Calculated properties

* anatase (titania): RPBE average electron effective mass 0.62 m₀; vs expt.: electron mass 1 m_e (anatase, single crystal)
* HfTiO4 (P-4m2): GLLB-SC (remark: doubtful) average electron effective mass 1.59 m₀
* monoclinic magnesium tin zinc oxide (MgSnZn2O4) (#12): DFT-r2SCAN average electron effective mass 0.66 m₀
* PbFCl-type BaClF, at 0.5 GPa: DFT-PBE average electron effective mass 0.57 m₀
* trigonal Ga2Ge2O5 (#164): rev-vdW-DF2 average electron effective mass 0.97 m₀
* trigonal Ba2FN (#164), +4.5% biaxial strain in the (0001) plane, other dimensions held: PW91 average electron effective mass 0.31 m₀
* rhombohedral GeMg2O6Zr (#146): vdW-DF-cx average electron effective mass 0.54 m₀
* orthorhombic strontium disilicide (#62): DFT-PBEsol average electron effective mass 0.34 m₀